DFT results

PBE0-D3(BJ)//ωB97X-D3(BJ) gives the gas-phase dissociative electron attachment e⁻ + GeMe3(OtBu) → GeMe2(OtBu) + CH3⁻ (remark: not checked against measurements) an E<sub>th</sub> (thermochemical, 0 K) of 3.34 eV.